Compound & Symmetry & Functional & Result \\
\hline
TaNb4Se2S2 & C2/m & DFT (r2SCAN) & real part of the dielectric constant at a wavelength of 633 nm 2.3; Im(ε) at 633 nm 20 \\
K$_{3}$TlPo$_{2}$ & Ibam & r2SCAN+rVV10 & V$_{zz}$(Tl) -6.08 ×10²¹ V/m²; Tl quadrupolar asymmetry parameter η$_{Q}$ 0.51; V$_{zz}$(Po) 25.3 ×10²¹ V/m²; Po quadrupolar asymmetry parameter η$_{Q}$ 0.74 \\
ScNbRu$_{2}$ & P4/mmm & DFT (r2SCAN) & average interband ε₂ between 800 and 2500 nm 26 \\
Nb2VW8 & C2/m & DFT (r2SCAN) & plasma frequency ω$_{p}$ 6.25 eV; Fermi-surface rms average of v$_{F}$ 7.71 ×10⁵ m/s; figure of merit ρ$_{0λ}$ 10.4 ×10⁻¹⁶ Ω m²; ω$_{p}$,min 5.81 eV; largest principal value of ω$_{p}$ 6.66 eV; ρλ along the most favorable axis 9.17 ×10⁻¹⁶ Ω m² \\
LaMnGe$_{3}$ & P6$_{3}$/mmc & DFT (r2SCAN) & magnetization 0.36 T; spin polarisation at the Fermi level 44 % \\
Hf3N2 & P-3m1 & DFT (r2SCAN) & spectral position of the reflectivity minimum 600 nm; reflectance R(λ$_{dip}$) 46 % \\
KVO(AsO$_{4}$) & Pna2$_{1}$ & r2SCAN+U & electron density-of-states effective mass 5.0 m0; N$_{C}$ (300 K) 2.8e+20 per cm³; energy difference from the first conduction band to the next with the same spin 0.00 eV; exchange splitting between the conduction band minima of the two spin channels 0.80 eV; hole mass 17 m0; hole density-of-states effective mass 6.1 m0 \\
CrFeIr$_{2}$ & P4/mmm & DFT (r2SCAN) & spectral position of the reflectivity minimum 440 nm; reflectance R(λ$_{dip}$) 62 % \\